DFT results

[AK13] Zn2HfSiO6 (R3, no. 146): average electronic part of the relative permittivity = 3.940, mean long-wavelength refractive index = 1.985, Δn (ne − no) = -0.031
[r2SCAN] BaLaCuS3 (Pnma), Pb substituting for Cu, 1 in 8: theoretical largest energy gap near the Fermi level = 1.057 eV, theoretical energy of the lowest unoccupied state relative to the highest occupied state = 0.000 eV
[r2SCAN+SOC] Ta5W(110) surface (P4/mmm, no. 123), 9.2 Å film: theoretical band gap = 0.00 eV
[vdW-DF-cx] cubic barium stannate (Pm-3m, no. 221), B_Sn center, 1 in 8: total magnetic moment per cell = 1 μ_B, largest local magnetic moment (spin contribution) = 0.211 μ_B
[r2SCAN] Hf2TiMoN2(010) surface (Amm2, no. 38), 7.5 Å film: surface energy σ = 2.67 J/m2
[PBEsol] Hf3NbCN2(100) surface (I4mm, no. 107), 9.0 Å film: surface energy σ = 1.80 J/m2
[HSE06] Sr2Cu3ZnSn4 (P-4m2, no. 115), Vac_Sn^0 center (site 1 of 3), 30-atom cell: average DOS within approximately ±0.4 eV of the Fermi level = 0.311 states/eV per atom
[SOGGA] Sr2MnGe2O7 (P-42_1m, no. 113), Ge_Sr^0 center, 48-atom cell, from the pure elements (remark: doubtful: it includes the strain energy of another functional's geometry): formation energy E_f = 4.90 eV
[PET-OMat-S (machine-learned potential)] Ti2Pt3S5Se5 (P3m1, no. 156), S_Ti^0 center (next to 6 S), 45-atom cell, from the pure elements (remark: doubtful: it includes the strain energy of another functional's geometry): formation energy E_f = 5.20 eV
[PET-OMat-S (machine-learned potential)] BeLa3AlS7 (P6_3, no. 173), Te_S center (site 1 of 3), 1 in 28: substitutional energy = 1.55 eV
[r2SCAN] ScFe4Ga (F-43m): average DOS within approximately ±0.4 eV of the Fermi level = 0.773 states/eV per atom, spin polarization around the Fermi energy = -35.75 %, largest local magnetic moment (spin contribution) = 2.560 μ_B
[TM] WNi3 (P63/mmc), (0001) surface, 8.4 Å film (remark: doubtful: it includes the strain energy of another functional's geometry): surface energy σ = 2.82 J/m2
[HSE06] Al6AsSb5 (Cm), neutral As-on-Al antisite (site 5 of 6), 48-atom cell (remark: doubtful): theoretical largest energy gap near the Fermi level = 1.208 eV, theoretical energy of the lowest unoccupied state relative to the highest occupied state = 1.208 eV
[r2SCAN+D3(BJ)] BaSeS (Cmcm, no. 63): direction-averaged hole mass mh (harmonic mean) = 0.654 m₀
[r2SCAN] tantalum phosphide (I4_1md, no. 109), Te_P center, 1 in 18: substitutional energy = 2.90 eV
[HSE06] TaPd2 (I4/mmm), (001) surface, 8.4 Å film (remark: doubtful: it includes the strain energy of another functional's geometry): surface energy σ = 2.27 J/m2